First-principles data

compound & space group & system & theory & remark & result \\
\hline
Ti2HgCl4 & C2/m & at 0.5 GPa & PET-OMAD-S+D3(BJ) (machine-learned potential) & - & min. optical phonon freq. at Γ (imag. as negative) 17.38 1/cm \\
Ca3GaO & Pm-3m & -0.8% biaxial strain in the (001) plane & DFT (LDA) & without LO-TO splitting & ω$_{max}$(Γ) 355 1/cm \\